DFT results

NH adlayer on the Si-terminated TiSi(210) surface (b < c < a), simulation cell of 0.97 nm² in the surface plane | rev-vdW-DF2 (remark: not checked against measurements; the surface itself rearranges) | average formation energy per adsorbate with respect to NH3 and H2 gases, 14.4 adsorbates/nm²: -0.36 eV | average formation energy per adsorbate with respect to NH3 and H2 gases, 16.4 adsorbates/nm²: -0.25 eV | average formation energy per adsorbate with respect to NH3 and H2 gases, 18.5 adsorbates/nm²: -0.06 eV
an adlayer of atomic Cl on Si-terminated TaSi2(10-12), 1.53 nm² cell | r2SCAN+rVV10//rev-vdW-DF2 (remark: not checked against measurements; the surface itself rearranges) | adsorbate formation energy averaged over the layer, 7.9 nm⁻², with the chemical potential set by Cl2(g): -2.17 eV | adsorbate formation energy averaged over the layer, 11.1 nm⁻², with the chemical potential set by Cl2(g): -1.91 eV
an adlayer of CN on Si-terminated NbSi2(10-12), 1.53 nm² cell | rev-vdW-DF2 (remark: not checked against measurements; the surface itself rearranges; at best metastable in rev-vdW-DF2; may be far too high, as forms that rebuild the surface were set aside) | ΔE_f per adsorbate at θ = 13.0 nm⁻² (ref. CH4(g), NH3(g), H2(g)): 2.59 eV
cobalt (0001) substrate carrying an adsorbed layer of atomic boron, simulation cell of 0.85 nm² in the surface plane | r2SCAN+rVV10//rev-vdW-DF2 (remark: not checked against measurements; lies above a mixture of thinner and denser layers in rev-vdW-DF2; its magnetic state may differ from rev-vdW-DF2's) | average formation energy per adsorbate with respect to BH3 and H2 gases, 4.7 adsorbates/nm²: -0.72 eV | average formation energy per adsorbate with respect to BH3 and H2 gases, 7.1 adsorbates/nm²: -0.97 eV